Calculated properties

coesite (SiO2) [C2/c] by HSE06 -> high-frequency relative permittivity 2.49, refraction index 1.58, birefringence δ 0.004, optical reflectivity at photon energies below Eg 0.050, αel 2.72 Å³ per formula unit [expt.: refractive index = 1.6 (coesite, at 589 nm), size of the birefringence = 0.01 (coesite, single crystal, at 589 nm); SiO2 (amorphous): electronic permittivity = 2.1]